DFT results

| formula | symmetry | method | NN Nb–O separation [Å] | NN U–O separation [Å] | NN Li–O separation [Å] |
|---|---|---|---|---|---|
| LiUNbO6 | #14 | r2SCAN | 1.78 | 1.82 | 1.95 |